First-principles data

Formula, Space group, Case, Functional, Remark, Result, expt.
Hf6VAs2, "P-62m, #189", "(10-10) facet, 19.1 Å film", HISS, -, work function 3.53 eV, -
ordered Mg0.5Zn0.5O, "Pmma, #51", "(100) facet, 6.4 Å film", LDA, -, computed band gap Eg 2.21 eV, Mg0.5Zn0.5O (alloy): band gap = 4.5 eV (film)
CuPdAu7, "P312, #149", -, HSE06, -, computed band gap Eg 0.00 eV, -
YRh2Zn4, "P42/mnm, #136", "(100) facet, 11.0 Å film", r²SCAN+SOC, -, density of states within about 0.2 eV of the Fermi energy 0.327 states/eV per atom, -
MnCr2O8, "P-3, #147", "ultrathin sheet, 2 layers", mTASK, -, maximum atom-resolved spin moment 3.053 μB, -
Sr3Ag9In2, "C2/m, #12", "Al dopant on an In site, 1 in 4", OFR2, -, density of states within about 0.4 eV of the Fermi energy 0.422 states/eV per atom, -
La3Pt2, "R-3, #148", "neutral Pt antisite on the La site (14-fold site), 30-atom cell, La-rich", r2SCAN, -, energy of formation 1.47 eV, -
MnPd2Au3Ni6, "Pmm2, #25", -, MACE-MPA-0 (machine-learned potential), -, arithmetic mean of the Voigt and Reuss shear moduli 30.85 GPa; VRH Young's modulus 86.83 GPa; frequency of the highest optical mode at Γ in the computed cell 252.2 cm⁻¹; energy relative to the composition-weighted average of MnPd5Ni6 and MnAu5Ni6 in their Pmm2 forms -4.786 meV/atom; VRH Poisson's ratio 0.407; longitudinal sound velocity vl (polycrystalline) 4.037 km/s, -
Nb4Ag3AuIn4, "Imm2, #44", -, r2SCAN, -, cell volume per atom 18.8 A^3/atom, -
Ag2Cu2O3, "Fddd, #70", "N dopant on an O site (next to 4 Cu), 1 in 12", HSE06, doubtful, net magnetic moment of the simulation cell (spin only) 1 μB; maximum atom-resolved spin moment 0.674 μB, -
SrSiV2O8, P-3, "(10-10) surface, 9.2 Å film", HSE06, -, mean distance to the closest neighbouring atom 1.721 angstrom; film thickness t from the outermost nuclear positions 11.21 angstrom; shortest interatomic distance d_min 1.556 angstrom, -
hexagonal PdTe, -, "(10-10) facet, 14.4 Å film", r2SCAN, -, E_surf 0.46 J m-2, -
RbTlClBr, "P4/mmm, #123", "neutral Tl vacancy, 32-atom cell", r2SCAN, -, mean outward displacement of first-shell atoms from the defect site 0.307 angstrom; greatest distance moved by any host atom 0.406 angstrom, -
KRb2TiCl6, "R-3, #148", -, PBEsol, -, cell volume per atom 29.5 A^3/atom, -
In4GaAl3N8, "Cm, #8", -, HSE06, -, computed maximum gap around the Fermi energy 1.943 eV; computed E_LUMO − E_HOMO 1.943 eV, -
CoCuC8N12, "Cmmm, #65", -, r²SCAN+rVV10, not the ground state; doubtful: the cell and its end members may not have kept one structure, energy relative to the composition-weighted average of CuC4N6 and CoC4N6 in their P42/mnm forms 8.048 meV/atom, -
InSnSb, "P3m1, #156", "(11-20) facet, 6.4 Å film", HISS+SOC, doubtful: it includes the strain energy of another functional's geometry, E_surf 0.33 J m-2, -
Sc4FeTe, "C2/c, #15", "(001) facet, 10.1 Å film", HSE06, -, computed band gap Eg 0.00 eV, -
SrCa5Ag6, "P2/m, #10", "neutral Sr antisite on the Ca site (site 3 of 3), 24-atom cell", r2SCAN, -, density of states within about 0.4 eV of the Fermi energy 0.663 states/eV per atom, -
HfPtPdCu, "I-4m2, #119", "(100) facet, 5.9 Å film", r²SCAN+SOC, -, work function 4.40 eV, -
CoMoP2, "P63/mmc, #194", -, N12, doubtful, density of states within about 0.2 eV of the Fermi energy 0.481 states/eV per atom, -
PbO2, I4/m, "(110) surface, 15.9 Å film", vdW-DF, doubtful: it includes the strain energy of another functional's geometry, E_surf 0.34 J m-2, -
CeMo6S8, R-3, "Cr substituting for Mo, 1 in 12", r2SCAN, -, computed maximum gap around the Fermi energy 0.253 eV; computed E_LUMO − E_HOMO 0.253 eV, -
BaCaZnBi2, Cmc21, "Ge substituting for Bi (8-fold site), 1 in 12", r2SCAN, -, energy of substitution 0.91 eV, -